oxygen vacancy near the a-Al2O3/a-In3GaZn2O8 interface, distance from interface 2 into the amorphous In3GaZn2O8: 0.6 Å by HISS (remark: one site in one model; one charge is only metastable; the glass itself may hold the carrier; a lower structure may be missing; the same calculation in HSE06 missed its lab check) → ε(+2/+1) − E_VBM, a-In3GaZn2O8 3.55 eV, ε(+2/0) − E_VBM, a-In3GaZn2O8 3.26 eV